First-principles data

| compound | symmetry | system | theory | remark | result |
|---|---|---|---|---|---|
| intermetallic Ca2AuZn6 | P-3m1, trigonal | - | HSE06 | doubtful | density of states within about 0.2 eV of the Fermi energy 0.353 states/eV per atom |
| Sr3Bi2Se6 | R-3m | -1.5% uniaxial strain along [1-100], other dimensions held | rVV10 | without LO-TO splitting | highest Γ-point phonon frequency 195 cm^-1 |
| Mo2GeSi3 | P4/nmm | - | r2SCAN+D3(BJ)-ATM+SOC | - | calculated energy gap 0.00 eV |
| lithium copper scandium selenide LiCuSc2Se4 | I-42m, tetragonal | strained +1.8% in shear between [100] and [001] | LDA | - | calculated energy gap 1.52 eV |
| Hf2ZrSSe5 | P3m1 | on the lattice of Hf2TiSSe5 | r2SCAN+D3(BJ) | - | lowest zone-center optical phonon frequency (negative if imaginary) 21.39 cm^-1 |
| Sn3S3Se2Te | R3 | - | DD-RSH-CAM | - | calculated energy gap 1.22 eV |
| intermetallic Ti2CuAl | Pmmm, orthorhombic | - | r2SCAN | - | formation enthalpy -0.25 eV/atom |
| Nb2C (diniobium carbide) | P-3m1, trigonal | - | optB88-vdW | - | density of states within about 0.4 eV of the Fermi energy 0.530 states/eV per atom |
| GaO (gallium monoxide) | Immm, orthorhombic | +1.5% biaxial strain parallel to (001) | GFN1-xTB (tight binding) | doubtful: it relaxed to a cell whose proportions differ from the given one's by over 8% | strain energy E_s 3.211 meV/atom; mean in-plane stress σ_∥ (positive = tensile) 2.329 GPa |
| intermetallic CaSc2Ir3 | P4/mmm, tetragonal | - | r2SCAN | - | volume 17.5 A^3/atom |
| titanium osmium phosphide Ti2Os3P2 | R3m, rhombohedral | - | r2SCAN | - | lowest zone-center optical phonon frequency (negative if imaginary) 104.2 cm^-1 |
| Ti2In | Cmcm | - | r2SCAN | - | volume 18.4 A^3/atom |